With transition-state theory on optB88-vdW//r²SCAN+rVV10, we obtain for the reaction RuO4 → RuO3* + O* on Ru(10-10) (clean surface) (0.92 nm² supercell, gas pressure 10 Pa) (remark: r2SCAN+rVV10 missed its lab check on sticking probabilities; a higher saddle may lie on the way; its electronic state is in doubt; other bonds change too; r2SCAN+rVV10's magnetism here may be an artefact) a log10(k_−1/s⁻¹) for the reverse step at 250 °C of 10.2.

With rev-vdW-DF2//r²SCAN+rVV10, we obtain for the reaction MoO2Cl2 → MoO2Cl* + Cl* at a full inhibitor layer of (dimethylamino)trimethylsilane (bound by SiMe3(NMe2) → SiC5H14N* + ½ H2; 1.9 per nm²) on bare Cu(110) (1.08 nm² cell) (remark: not checked against measurements; the top may be a constrained point on the way into the layer) a ΔE_TS (vs. separated reactants) of 0.16 eV.

With transition-state theory on optB88-vdW//r²SCAN+rVV10, we obtain for H2O adsorbed on a full inhibitor layer of isopropanol (bound by iPrOH → C3H7O* + ½ H2; 4.0 per nm²) on W(110) (clean surface) (1.48 nm² periodic slab model) (remark: r2SCAN+rVV10 missed its lab check on layers' densities and losses; includes a rearrangement of the surface) an Arrhenius activation energy of molecular desorption at 250 °C of 0.38 eV, a log10 k_des (k_des in s⁻¹) for desorption of the intact molecule at 150 °C of 11.8 and a log10 k_des (k_des in s⁻¹) for desorption of the intact molecule at 250 °C of 12.7.

Calculations on the reaction O-H* + Hf(NMe2)4 → O-Hf(NMe2)3* + HNMe2 (Hf(NMe2)4 = tetrakis(dimethylamido)hafnium) at a full inhibitor layer of FC6H4NH2 (bound by FC6H4NH2 + OH* → C6H5NF* + H2O; 3.3 per nm²) on non-crystalline HfO2 with 6.7 surface OH groups per square nanometer (1.19 nm² supercell, gas pressure 10 Pa) with transition-state theory on r²SCAN+rVV10 (remark: not checked against measurements; a surface atom is drawn up, over an unknown barrier; from a constrained structure, not a true saddle; one patch of a glass that a learned potential made; the inhibitors move aside, over an unknown barrier; with estimated vibrations) yield an E_a(from adsorbed state, 250 °C) in the Arrhenius rate law of 1.06 eV, a log₁₀ of the Arrhenius prefactor for the surface reaction starting from the adsorbed state, in s⁻¹, at 250 °C of 9.9, a log10(k/s⁻¹) from the adsorbed state at 250 °C of -0.3, a log10(k_−1/s⁻¹) for the reverse step at 250 °C of 9.0 and a decadic logarithm of the reaction probability per incident molecule at 250 °C of -12.2.

Calculations on the reaction [C4H12NSi]* + Mo(MeCp)(CO)2(NO) → [C4H12NSi]Mo(MeCp)(CO)(NO)* + CO (Mo(MeCp)(CO)2(NO) = dicarbonyl(methylcyclopentadienyl)(nitrosyl)molybdenum) at a full inhibitor layer of bis(dimethylamino)dimethylsilane (bound by SiMe2(NMe2)2 + H* → SiC4H12N* + C2H7N; 2.1 per nm²) on non-crystalline SiO2 with 4.1 surface OH groups per square nanometer (1.45 nm² periodic slab model) with r²SCAN+rVV10 (remark: an unconfirmed saddle; one patch of a glass that a learned potential made; the slab has a lower form) yield a net Bader charge of the reacting N atom at the TS of -1.45 e, a net Bader charge of the reacting Mo atom at the TS of 1.54 e and a net Bader charge of the reacting C atom at the TS of 0.99 e.

With transition-state theory on optB88-vdW//r²SCAN+rVV10, we obtain for (1,3-cyclohexadiene)(p-cymene)ruthenium adsorbed on a full inhibitor layer of acetylacetone (enol) (bound by Hacac → C5H7O2* + ½ H2; 3.4 per nm²) on bare TiN(100) (1.78 nm² cell) (remark: not checked against measurements; its electronic state is in doubt; with estimated vibrations) an Arrhenius activation energy of molecular desorption at 250 °C of 0.84 eV, a log10 k_des (k_des in s⁻¹) for desorption of the intact molecule at 150 °C of 8.9, a log10 k_des (k_des in s⁻¹) for desorption of the intact molecule at 250 °C of 10.8 and a log10 k_des (k_des in s⁻¹) for desorption of the intact molecule at 350 °C of 12.1.